Simulation summary

According to DFT (r2SCAN), tetragonal Hf16Ti16C31S in P4/mmm (no spin) has a volume of 11.6 Å³ per atom. At the RPBE level, the (001) surface of tetragonal Fe4Al3 in I4/mmm shows an adsorption energy of COOH by RPBE of -1.11 eV, an adsorption energy of HCOO by RPBE of -2.52 eV and an adsorption energy of COOH less that of HCOO by RPBE of 1.406 eV. At the DFT (PBEsol) level, the (10-11) surface of hexagonal ZrO in P-62m shows a surface energy of 1.72 J/m². At the DFT (r2SCAN) level, triclinic Pb16PdZr12Ti3O48 in P1 shows a calculated band gap of 2.03 eV. According to r2SCAN+U+rVV10, the (010) surface of monoclinic CuV(PO4)2 in P2_1/m has a surface energy of 0.53 J/m². According to r2SCAN+rVV10, a neutral S vacancy in Ag2AlBS4 in I-4 (S-rich) has a defect formation energy of 2.70 eV. According to r2SCAN+U, monoclinic Cu2CoB2O6 in P2_1/c has a calculated least direct gap of 1.38 eV. According to DFT (r2SCAN), tetragonal NdNiO2 in P4/mmm has a bulk modulus of 169 GPa.